DFT results

Task: estimate the B2GP-PLYP-D3(BJ)//ωB97X-D3(BJ) result for dissociative electron capture by gaseous GeOI2 to give GeOI + I⁻ (remark: not checked against measurements).
Answer: thermodynamic energy threshold E_thr at 0 K -0.66 eV

Task: estimate the ωB97M-V//ωB97X-D3(BJ) result for the gas-phase reaction e + TiCl4(AsH3) → AsH3⁺ + TiCl4 + 2e (remark: not checked against measurements).
Answer: thermodynamic energy threshold E_thr at 0 K 9.73 eV

Q: What does ωB97M-V//ωB97X-D3(BJ) give for the gas-phase dissociative ionization e⁻ + SnF4(NHMe2) → SnF3(NHMe2) + F⁺ + 2 e⁻ (remark: not checked against measurements)?
A: The thermodynamic energy threshold E_thr at 0 K is 22.21 eV.

Q: What does ωB97M-V//ωB97X-D3(BJ) give for the gas-phase dissociative electron attachment e⁻ + GaMe2(O2CH) → GaMe(O2CH) + CH3⁻ (remark: not checked against measurements)?
A: The thermodynamic energy threshold E_thr at 0 K is 3.29 eV.